Computed values

Within DFT-r2SCAN, the 189Os Mössbauer spectrum of cubic Ba₂ScOsO₆ in Fm3̄m is found to have an osmium isomer shift δIS (rel. to Ir-189 source) of -0.05 mm/s.